Computed values

With GW (G₀W₀@PBE), we obtain for bromellite (BeO) a calculated minimum direct band gap of 10.35 eV. When BeO (P63mc) is measured, the band gap is 10.6 eV.
With HSE06, we obtain for Zr2Hf2PtSe10 (space group P3m1) (+0.75% uniaxial deformation along [11-20]) a calculated minimum direct band gap of 1.436 eV.
Calculations on 21H-SiC (-3% biaxial strain parallel to (0001)) with HSE06 yield a calculated minimum direct band gap of 3.671 eV. Experiment gives unstrained SiC (3C, F-43m) a smallest direct gap of 6.0 eV (298 K).
With r²SCAN, we obtain for Li3GaN2 (space group Ia-3) (-3% biaxial strain parallel to (110)) a calculated minimum direct band gap of 3.066 eV. Measurements on unstrained Li3GaN2 (Li3AlN2 type, Ia-3) find an optical gap of 4.15 eV (298 K, optical absorbance and photoacoustic).
With N12-SX, we obtain for Pb3SnMgTe5 (space group R3m) (-3% uniaxial deformation along [11-20]) a calculated minimum direct band gap of 1.133 eV.
Calculations on LaSc3O6 (space group Imm2) with AM05 yield a calculated minimum direct band gap of 3.520 eV.
Calculations on Ba3ZnP2O (space group P4/mmm) with HLE17 yield a calculated minimum direct band gap of 1.458 eV.
Calculations on BaSrSc4O8 (space group P-31m) with LAK yield a calculated minimum direct band gap of 4.553 eV.
Calculations on CSe2 (space group P42/mnm) (at 1 GPa) with r2SCAN-L yield a calculated minimum direct band gap of 2.154 eV.
With HSE06, we obtain for Ga4SiC4 (space group P63mc) (biaxially strained by +1.5% in the (0001) plane, cell otherwise fixed) a calculated minimum direct band gap of 2.683 eV.
Calculations on Co4AsP3Se4 (space group Cm) (keeping the Co4AsP3S4 lattice) with HSE06 (remark: doubtful) yield a calculated minimum direct band gap of 0.969 eV.
With LC-ωPBE, we obtain for PbGeAs2O8 (space group C2/m) a calculated minimum direct band gap of 10.44 eV.
Calculations on ilmenite-type LiNbO3 (+2.25% uniaxial deformation along [1-100]) with vdW-DF-cx yield a calculated minimum direct band gap of 3.905 eV. In experiments on unstrained LiNbO3 (R3c), the smallest direct gap is 4.3 eV (single crystal, 298 K, direct transition).
With HSE06+D3, we obtain for LiCdI3 (space group C2/m) (+1.6% uniaxial strain along [100], other dimensions held) a calculated minimum direct band gap of 3.657 eV.
Calculations on CuNb13O33 (space group C2/m) (+1.5% biaxial strain parallel to (100)) with r²SCAN yield a calculated minimum direct band gap of 1.367 eV.
Calculations on IrAuS4 (space group P2/m) with HSE06 yield a calculated minimum direct band gap of 1.583 eV.
Calculations on Cs2InBiI6 (space group R3) (sheared by +0.75% between the [1-100] and [0001] axes) with B3LYP yield a calculated minimum direct band gap of 1.259 eV.
Calculations on Ti2PtNiSi2 (space group R3m) with HSE12s yield a calculated minimum direct band gap of 1.629 eV and a median photon energy hν for optical transitions of 3.303 eV.
Calculations on SrSc2S3O (space group Cmc21) (+0.75% biaxial strain parallel to (001)) with HSE06 yield a calculated minimum direct band gap of 2.260 eV, an elastic strain energy of 1.321 meV per atom and a mean in-plane normal stress in the tension-positive convention of 0.807 GPa.
Calculations on RbTaCl6 (space group C2/m) with r²SCAN yield a calculated minimum direct band gap of 3.077 eV.
With HSE06, we obtain for Y2Si2O7 (space group P21/m) (-1% biaxial strain parallel to (001)) a calculated minimum direct band gap of 7.206 eV.
Calculations on Rb2NaCoH6 (space group P-3m1) (sheared by +1.2% between the [0001] and [1-100] axes) with PBEsol yield a calculated minimum direct band gap of 1.858 eV.
Calculations on RbNa2Tl3I6 (space group C2/m) with DD-r2SCANH yield a calculated minimum direct band gap of 4.436 eV.
With DD-r2SCANH, we obtain for Cs2AuBi (space group Cmcm) a calculated minimum direct band gap of 1.632 eV.
With LDA, we obtain for α-CsPbBr3 (-0.5% uniaxial deformation along [110]) a calculated minimum direct band gap of 1.127 eV.
Calculations on wurtzite-stannite Cu2CdSiS4 (at 5 GPa) with HSE06 yield a calculated minimum direct band gap of 2.588 eV and a median photon energy hν for optical transitions of 7.213 eV. Measurements on Cu2CdSiS4 (orthorhombic, Pmn21) at ambient pressure find a band gap of 2.45 eV.
Calculations on ordered HfSe1.75Te0.25 (space group P3m1) with TASK (remark: doubtful: the gap is so narrow that the bands may be crossed or inverted) yield a calculated minimum direct band gap of 0.990 eV.
With PBE0, we obtain for ordered Hf0.25Ti0.75O2 (space group Cm) (+2% biaxial strain parallel to (100)) a calculated minimum direct band gap of 4.767 eV.
Calculations on V2CoIrSi2 (space group P-4m2) (-2% uniaxial deformation along [110]) with HSE06 yield a calculated minimum direct band gap of 1.376 eV, an elastic strain energy of 4.138 meV per atom and a uniaxial stress σ (positive in tension) of -4.702 GPa.
With EV93, we obtain for Sr2Y2O2S3 (space group C2/m) (keeping the Sr2Bi2O2S3 lattice) a calculated minimum direct band gap of 2.714 eV.
Calculations on KAlTe2 (space group P42/m) (biaxially strained by +3% in the (001) plane, cell otherwise fixed) with HSE06 yield a calculated minimum direct band gap of 3.193 eV, a directional harmonic mean hole mass ⟨1/mh*⟩⁻¹ of 1.040 m0, an elastic strain energy of 2.603 meV per atom and a mean in-plane normal stress in the tension-positive convention of 0.264 GPa.
Calculations on SiSb4Te7 (space group P-3m1) (-1.2% biaxial strain in the (0001) plane) with LDA yield a calculated minimum direct band gap of 0.265 eV.